Within r2SCAN meta-GGA, Ba3Al2GeSi in C2/c is found to have an average distance between Al and its 3 nearest neighbours of 2.574 Å.

A sheet of TaMoSe4 in Cm (1 layer) was studied in rVV10, where its E_f equals -0.6 eV atom⁻¹.

Ta2PTe7I2 in P1 (far pair) was studied in DFT-LDA (remark: doubtful: it includes the strain energy of another functional's geometry), where its defect–defect interaction energy (negative if attractive) equals -0.312 eV.

Within rVV10, P at the Se position (site 1 of 3) in Nb2W2S5Se3 in Pm (1 in 6) is found to have a substitutional energy of 1.4 eV.

A (110)-oriented surface of Rb2Ni3S4 in Fmmm (10.0 Å film) was studied in r2SCAN+rVV10 (remark: doubtful: it includes the strain energy of another functional's geometry), where its γ_surf equals 1.0 J/m2.

A (110)-oriented surface of HfZrAg in I4mm (9.0 Å film) was studied in r2SCAN meta-GGA, where its ⟨dNN⟩ equals 2.900 Å, its slab thickness d between the centres of the outermost atoms equals 6.808 Å and its shortest interatomic distance d_min equals 2.861 Å.

A neutral native Mn interstitial in Mn2Cl2BrI in Cm (24-atom cell) was studied in SOGGA (remark: doubtful: the moment doesn't fit the electron count, so bands are partly filled on this k-mesh), where its total magnetic moment per cell equals 4.19 μ_B and its largest on-site spin moment equals 4.313 μ_B.

Within DFT (PBEsol), a neutral native Sc interstitial in Sc2Rh5P2 in P4/mmm (36-atom cell) is found to have a density of states N(E) averaged over approximately EF ± 0.4 eV of 0.494 states/eV per atom.

Experimentally, Bi2Te3 (R-3m) has a hole mass of 0.21 m_e (300 K). Within r2SCAN+D4, bismuth(III) telluride in R3m is found to have a harmonic mean of the directional hole effective masses of 0.244 m0.

Sr3CaAg8Al8 in I4mm was studied in r2SCAN meta-GGA, where its density of states N(E) averaged over approximately EF ± 0.4 eV equals 0.485 states/eV per atom and its alloy formation enthalpy from the P4/nmm parent compounds SrAg2Al2 and CaAg2Al2 equals 0.748 meV atom⁻¹.

A (100)-oriented surface of NbNiSi in P4/nmm (7.1 Å film) was studied in HSE06 hybrid DFT (remark: doubtful: it includes the strain energy of another functional's geometry), where its γ_surf equals 2.9 J/m2.

Within r2SCAN meta-GGA, a 2D slab of zirconium(IV) sulfide is found to have a unit cell dimension a of 3.693 Å and a thickness d from the bottommost to the topmost atom of 2.870 Å.

Within DFT (PBEsol), a (101)-oriented surface of YNi2Cu4 in I4/mmm (11.3 Å film) is found to have a density of states N(E) averaged over approximately EF ± 0.2 eV of 0.588 states/eV per atom.

A (11-20)-oriented surface of KPbP in P6_3mc (6.2 Å film) was studied in r2SCAN meta-GGA, where its γ_surf equals 0.4 J/m2.

Within DFT (PBEsol), Gd substituting for Ti (12-fold site) in Ti5Se4 in I4/m (1 in 15) is found to have a substitutional energy of 1.6 eV.

A 2D slab of stannous monofluorophosphate in P2_1/c (2 layers) was studied in vdW-DF-cx, where its calculated smallest valence-to-conduction band gap at the same k-point equals 3.407 eV.

A (110)-oriented surface of Ca3SiO4Br2 in P-1 (8.8 Å film) was studied in HSE06 hybrid DFT (remark: doubtful: it includes the strain energy of another functional's geometry), where its γ_surf equals 0.6 J/m2.

The (110) surface of Sc4AsSe4 in I4/m (6.0 Å film) was studied in DFT-LDA, where its workfunction equals 4.1 eV.

The (100) surface of Ir3Zn in Imm2 (8.2 Å film) was studied in DFT-LDA, where its density of states N(E) averaged over approximately EF ± 0.2 eV equals 0.958 states/eV per atom.

K2TaNbO6 in Cm was studied in r2SCAN meta-GGA, where its unit cell dimension a equals 5.672 Å, its lattice parameter b equals 5.664 Å and its c equals 8.001 Å.

Within r2SCAN meta-GGA, a neutral Pd vacancy (next to 3 Au, 2 Fe and 7 Pd) in FePd3Au in C2/c (30-atom cell, from the pure elements) is found to have an E_form of 1.3 eV.

Within r2SCAN meta-GGA, YV2Pd9 in P4/mmm is found to have a largest on-site spin moment of 1.620 μ_B.

Within r2SCAN meta-GGA, the (100) surface of PtPd4Bi in C2/m (9.3 Å film) is found to have a ⟨dNN⟩ of 2.763 Å, a slab thickness d between the centres of the outermost atoms of 7.185 Å and a shortest interatomic distance d_min of 2.717 Å.

W substituting for Mo in CaMo2O4 in Imma (1 in 8) was studied in rev-vdW-DF2, where its calculated energy separation between the highest filled and lowest empty states equals 0.038 eV.